At the HSE06@PBE level, SrLa2SnO6 [P21/c] (at 3 GPa) shows a calculated direct band gap of 3.554 eV.
Measurements on unstrained LaLuO3 (perovskite, Pnma) find an optical gap of 5.6 eV. At the PW91 level, LaLuO3 [P3m1, #156] (-0.75% biaxial strain in the (0001) plane) shows a calculated direct band gap of 4.388 eV.